Calculated properties

HSE06-D3(BJ)//r2SCAN+rVV10 run on α-cristobalite SiO2(101) with 4.9 single silanols per nm², etch step (*O)2(*S)SiF + HF(g) → (*O)(*S)SiF2 + *OH (HF breaking the Si-O back bond; S in place of one of the site's O neighbours), 1.63 nm² cell (remark: not checked against measurements) finished: E_ads before reaction (negative = bound) = -0.69 eV, energy of reaction, separated reactants to product = 0.18 eV, minimum ΔE_rxn over the sites sampled (separated reactants → product) = -0.21 eV
HISS run on P on Si's site near the interface of SiO2 on Si(001), Si side of interface 1, d = 3.7 Å (remark: one site in one model; shallow levels aren't counted) finished: defect charge stable across the Si bandgap = 1 e
r2SCAN+rVV10 run on SiH₂Cl₂ adsorbed on freestanding monolayer h-BN, coverage 0.74 × 10¹⁴ cm⁻², molecular state finished: min. nonbonded d(Cl···B), Cl in adsorbate, B in surface = 3.52 angstrom, largest change in Si-Cl bond length on adsorption = 0.003 angstrom, largest change in Si-H bond length on adsorption = 0.001 angstrom
DD-PBE0 run on an O vacancy holding two H in amorphous In-Ga-Zn oxide (In:Ga:Zn = 4:2:3), mean over sites, Fermi level at the conduction band minimum, against ½O2 and ½H2 (remark: a learned potential made the glass; not checked against measurements) finished: defect formation energy, q = +2 = 2.94 eV, defect formation energy, q = 0 = 3.82 eV
r2SCAN+rVV10//rev-vdW-DF2 run on CH₃C(C)CH(ads) → CH₃CC(ads) + CH(ads) on Mo(110) (remark: the same calculation in rev-vdW-DF2 missed its lab check) finished: forward activation barrier from the adsorbed reactant = 0.48 eV
r2SCAN molecular dynamics run on uncovered (1̄11) face of HfO₂ in the monoclinic phase, one impact of a neutral 5 eV F atom, incidence ⊥ surface, O 0.80 Å off the incident axis at depth 1.2 Å, Hf 1.59 Å off it at depth 1.2 Å, slab T = 0 K, depth from the top host atom (+ below, − above) (remark: one trajectory, not a mean) finished: r(projectile–nearest atom) at t = 59.1 fs = 2.13 angstrom, r(projectile–nearest atom) at t = 87.6 fs = 2.44 angstrom, r(projectile–nearest atom) at t = 114.6 fs = 1.95 angstrom, r(projectile–nearest atom) at t = 144.6 fs = 2.12 angstrom, r(projectile–nearest atom) at t = 210.6 fs = 1.94 angstrom, r(projectile–nearest atom) at t = 252.3 fs = 1.96 angstrom
r2SCAN+rVV10//rev-vdW-DF2 run on the reaction Ta(CH3)3Cl* + Al(CH3)2Cl2* → Ta(CH3)4Cl* + Al(CH3)Cl2* on Al-terminated Al3Ta(110) (remark: the same calculation in rev-vdW-DF2 missed its lab check; the saddle is only one stage's, and another may be higher; DFT didn't follow the whole path) finished: ΔE‡ from the separately adsorbed reactants = 1.93 eV
ωB97M-V with measured sublimation enthalpies and rev-vdW-DF2's formation energy of the solid run on reaction MoH2Cp2(g) + 7 SiHCl3(g) → MoSi2(s) + 5 SiCl4(g) + 5 C2H2(g) + 4 H2(g) + HCl(g) (remark: this method missed its lab check) finished: heat of reaction at 298 K (ΔH) = 8.48 eV
HSE06 on r2SCAN geometries run on amorphous In-Ga-Zn oxide (In:Ga:Zn = 2:1:2), In atom (bonded to 5 O; to 6 O without the defect; 2.50 Å from the defect) at an O vacancy (charge 0; the missing O was bonded to 3 In and 1 Ga; nearest metals Ga at 1.8 Å, In at 2.0 Å, In at 2.4 Å, In at 2.5 Å and Ga at 3.5 Å) (remark: such values missed their lab check, which had only other elements; a learned potential made the glass) finished: quadrupole coupling constant C_Q of ¹¹⁵In = -197 MHz
harmonic transition-state theory on rev-vdW-DF2 run on reaction Ru(PhEt)(chd)* → Ru(cyclo[C(CH2CH2)CHCHCHCHCH])(chd)* + H* on Ru(10-15), PhEt: ethylbenzene, chd: 1,3-cyclohexadiene (remark: this method missed its lab check on barriers; a bond is so stretched that an adsorbate may be little more than its pieces) finished: log10(kf/s⁻¹) at 200 °C = 8.1, log10(kf/s⁻¹) at 300 °C = 8.9, log10(kf/s⁻¹) at 400 °C = 9.4, log10 of the reverse rate constant in s⁻¹ at 300 °C, per site at unit coverages = 8.2
DD-PBE0 run on substitutional F at the O site in a-InGaZnO with In:Ga:Zn = 1:3:6, EF at the CBM, chemical potentials referenced to ½F₂ and ½O₂ (remark: a learned potential made the glass; not checked against measurements; some of its traps are shallow in r2SCAN, and may ionise in a larger cell) finished: standard deviation of the site-dependent formation energy for the charge state q = -1 = 0.39 eV
ωB97M-V//ωB97X-D3(BJ) run on gas-phase dissociation C6H5I⁻ → Ph⁻ + I, parent molecule: iodobenzene (remark: not checked against measurements) finished: D(0 K) = 2.10 eV
TASK run on Ca-Mg-Pd compound Ca₂MgPd₂ (space group Immm, no. 71) (remark: not checked against measurements) finished: SF, summed over both spins = 21.5 Å⁻², average Fermi velocity = 8.39 ×10⁵ m/s, electronic density of states at the Fermi energy, N(EF) = 0.383 states/(eV atom)
DFT (PBEsol) run on wurtzite Al₀.₇₅Sc₀.₂₅N alloyed with La at 8.33% of the cation sites, (0001) film, εxx = εyy = -2%, single SQS cell (Al₃₂Sc₁₂La₄N₄₈) (remark: not checked against measurements) finished: ε11^S (static, ⊥ c) = 11.35, static k value along c at fixed strain = 14.75
r2SCAN-D4/SMD//B3LYP-D4 run on aqueous cleavage of the Si-O bond of Si(CH3)3-OSi(OH)3 (a cluster model of a silylated oxide or low-k film) by NH3, microsolvated by 3 additional H2O, c(etchant) = 1 mol/L, direct path without an adduct (remark: this method missed its lab check) finished: Gibbs free energy of association of the separated reactants into the reactant complex at 25 °C = 16.5 kJ/mol, activation free energy with respect to the isolated reactants at 25 °C (Si–N formation with Si–O scission) = 104.6 kJ/mol, ΔGPC relative to isolated reactants (T = 25 °C) = 71.3 kJ/mol
LAK with a full core hole on r2SCAN geometries run on amorphous 1:2:1 indium-gallium-zinc oxide, O atom (neighbours Ga at 1.83 Å (which has 4 O), Ga at 1.89 Å (4 O), Zn at 1.92 Å (4 O); 2.41 Å from the defect) at an O vacancy (charge 0; the missing O was bonded to 3 Ga; nearest metals Ga at 1.5 Å, Ga at 1.7 Å, Ga at 2.6 Å, Ga at 3.4 Å and Zn at 3.4 Å), 1 eV line broadening, absolute energy scale set by the measured peak of ZnO (remark: such values missed their lab check; a learned potential made the glass) finished: O K-edge absorption threshold (taken at a cross-section of 0.25 Mb) = 532.71 eV, O K-edge absorption centroid position in the 528–548 eV window = 538.81 eV, energy position of peak 1 of 3 in the O K-edge X-ray absorption near-edge structure = 536.0 eV, absorption peak position E_peak at the O K edge (peak 2 of 3) = 538.4 eV, O K-edge absorption peak energy (3rd of 3 peaks) = 543.5 eV